First-principles data

At the MACE-MPA-0 (machine-learned potential) level, La3ScO6 (P3m1) shows a lowest zone-centre optic mode frequency (negative when imaginary) of -55.12 cm-1.

At the HSEsol level, rhombohedral TiHfCs$_4$Cl$_{12}$ (R$\bar{3}$m) (at 8 GPa) shows a calculated band gap of 3.45 eV.